Calculated properties

Crystal	Symmetry	Method	Formation energy [eV per atom]
Fe1 Mn3 Rh2	P4/mmm, No. 123	SevenNet-0 (machine-learned potential)	-0.11